At the r2SCAN+rVV10 level, HI adsorbed on bare Ge(100), with buckled dimers (p(2×2)) (coverage 0.78 per nm², reacted: split into I (on Ge) and H (on Ge), 1 I-H bond opened) shows a shortest adsorbate–surface I–Ge distance of 2.56 Å and a shortest adsorbate–surface H–Ge distance of 1.54 Å.